crystal  system  theory  remark  electromechanical coupling kt² [%]
wz-AlN:Mg,Ti with 16.7% Mg and 16.7% Ti as percentages of all cation sites  (0001) film at +1% biaxial strain, one quasi-random Al32Mg8Ti8N48 cell  LDA  the same calculation in r2SCAN+rVV10 missed its lab check  20.8